Simulation summary

[transition-state theory on ωB97M-V//PBE0-D3(BJ)] gas-phase reaction Ga(iPr-amd)3 + H2O → Ga(OH)(iPr-amd)2 + HiPr-amd, iPr-amd: N,N'-diisopropylacetamidinato (remark: not checked against measurements; the barrier from the reactants' complex may be much higher): log10 of the pseudo-first-order rate constant in s⁻¹ at 100 Pa of co-reactant and 200 °C = -1.6, log10 of the pseudo-first-order rate constant in s⁻¹ at 100 Pa of co-reactant and 300 °C = -1.0, log10 of the pseudo-first-order rate constant in s⁻¹ at 100 Pa of co-reactant and 400 °C = -0.5
[HSE06] wurtzite GaN (space group P63mc), Fe on Ga's site next to interstitial N, charge 0, spin 2, about Cs symmetry, nucleus: Ga with 4 N at 1.94 to 1.96 Å, 3.16 Å from the atom with the most spin, mean of 2 alike (remark: the isotropic part lacks core polarization): ⁶⁹Ga isotropic hyperfine coupling = 8.68 MHz, Ga-69 dipolar hyperfine constant A_dip (A∥ = A_iso + 2A_dip) = 0.96 MHz
[HSE06-D3(BJ)//r2SCAN+rVV10] Si(100)-(2×1), with one Cl on each dimer atom, etch step (*Si)2(*SiCl)CCl + Cl(g) → (*Si)(*SiCl)CCl2 + *Si• (Cl• breaking the C-Si back bond, from the C side; C in place of the reacting Si atom), 1.18 nm² cell (remark: not checked against measurements; other bonds change too; without the halogen atom's spin-orbit coupling): reaction energy from the separated reactants to the product = -1.32 eV
[PBEsol] rutile-type TiO2 with 1 Y and 1 V substituted on the Ti sublattice per 16-formula-unit cell, lowest arrangement found, stress-free, space group Cm, the ideal rutile cell's axes a ≤ b, single domain at 0 K and fixed strain (remark: the same calculation in r2SCAN+rVV10 missed its lab check; the rutile cell can't hold a distortion that may lower it; the cell is polar, so this may be a frozen ferroelectric's response; its symmetry isn't settled; undoped rutile TiO2 comes out much too soft): smallest principal component of the static permittivity tensor = 75.6, lower bound on the middle principal static permittivity = 230, largest principal static dielectric constant = 304
[RPBE on rescaled rev-vdW-DF2 geometries] Sn_Si defect 5.0 Å beneath the Ni/Si-terminated (010) surface of NiSi, axes b < a < c (remark: the same calculation in rev-vdW-DF2 missed its lab check on pure metals): energy to substitute tin for silicon, with solid α-tin and solid silicon as reservoirs = 1.40 eV
[r2SCAN on HSE06 geometries] HfO2 (space group Pca21), carbon–nitrogen defect pair (C_O–N_O), charge 0, spin 1/2, on the O site with 4 Hf at a mean 2.18 Å and the O site with 4 Hf at a mean 2.18 Å, about C1 symmetry, nucleus: Hf with 6 O at 2.03 to 2.38 Å and 1 C at 2.57 Å, 2.57 Å from the atom with the most spin (remark: the electron may be partly the host's own): N↑ − N↓ in the atom's Voronoi cell = 0.046 electrons
[RPBE//rev-vdW-DF2] reaction CoCp2(g) + 2 SiH4(g) → CoSi2(s) + 2 CpH(g) + 3 H2(g) (remark: this method missed its lab check, putting depositions too far uphill): ZPE-uncorrected reaction energy (electronic energies only) = -1.81 eV, ΔrG at 200 °C, pi = 1 bar for every gas = -2.81 eV, ΔrG at 300 °C, pi = 1 bar for every gas = -3.02 eV, ΔrG at 400 °C, pi = 1 bar for every gas = -3.24 eV
[optB88-vdW//rev-vdW-DF2] H transfer to the surface (NH2* → NH* + H*) on the Si-terminated (112) slab of tetragonal WSi2 with a preadsorbed N layer of 7.2 atoms nm⁻², 1.24 nm² cell (remark: not checked against measurements; the surface itself rearranges): energy change of the surface reaction, each species adsorbed on its own = -0.19 eV
[r2SCAN molecular dynamics] Si0.5Ge0.5(100)(2×1) with one H at each end of every dimer, after taking up 2.4 × 10¹⁴ HF/cm², recoil ejection of F from the surface, kick along the outward normal to the F atom, which has 1 F-Si bond to the surface and is outermost, 1.22 nm² cell at 0 K, one trajectory after a recoil of 5.374 eV (remark: may be off, as the trajectory didn't conserve energy well): ΔE_pot(t = 7.6 fs) = 1.20 eV, ΔE_pot(t = 16.44 fs) = 2.47 eV, ΔE_pot(t = 32.94 fs) = 2.93 eV, ΔE_pot(t = 112.44 fs) = 4.30 eV
[rev-vdW-DF2] NbF5 on Si-terminated NbSi2(10-12) with 6.5 preadsorbed CH3 per nm², 1.53 nm² cell (remark: the surface itself rearranges; an adsorbed state may be short-lived; may include a further rebuilding of the surface): longest Nb–F bond in the adsorbed species = 1.90 Å
[HSE06 ΔSCF] Si4O5N2/Si(001) interface, Si atom (bonded to 1 P at 2.29 Å and 3 Si at 2.32 to 2.34 Å; bonded to the added P; 2.3 Å into the Si from the interface) at a Si dangling bond (backed by three Si, a model of the Pb1 centre) with P in place of the Si (charge 0; 0.9 Å into the Si from the interface) in a stack (remark: atoms' shifts narrowly missed their lab check; one small model of the interface; the frozen core made Si's shifts 12% too large in test molecules): Si 2p binding energy minus its mean over interior atoms of the silicon without the defect = 0.02 eV
[optB88-vdW//rev-vdW-DF2] reaction Sc(N(CH3)2)3* → Sc(N(CH3)2)2* + N(CH3)2* on Al/Sc-terminated Al3Sc(111) precovered with 10.3 Sc per nm², 2.03 nm² cell (remark: the same calculation in rev-vdW-DF2 missed its lab check on clean surfaces' barriers): transition-state energy relative to the adsorbed reactant = 0.70 eV, ETS relative to the gas-phase reactant = -4.02 eV, TS energy shift, covered minus clean surface, gas-referenced = -1.90 eV